Computed values

PET-OMat-S (machine-learned potential) run on V4GeSn3 (space group P-43m) (remark: not the ground state) finished: formation energy per atom = 1.14 eV per atom
DFT-HSE06 run on Al₃N₂P (space group P3m1) finished: near-Fermi-level density of states (DOS, window half-width ≈ 0.4 eV) = 0.022 states/eV per atom
DFT-PBEsol run on InAgTi₂ (space group P4/mmm) finished: bulk elastic modulus = 110 GPa
DFT-HSE06 run on AlCuFe (space group P4/nmm) finished: calculated bandgap energy = 0.00 eV
DFT-HSE06 run on GaSrB₂O₆ (space group R3̄), -1% biaxial strain parallel to (0001) finished: calculated bandgap energy = 0.00 eV
DFT-r2SCAN run on ordered In₀.₅Ga₀.₂₅Al₀.₂₅As (space group Pmm2) finished: formation energy per atom = -0.45 eV per atom
r2SCAN+rVV10 run on TaMoSi2 (space group Pmm2) finished: formation energy per atom = -0.23 eV per atom
TASK run on Al₃CuAs₂Te₂ (space group P4̄m2) finished: calculated bandgap energy = 1.51 eV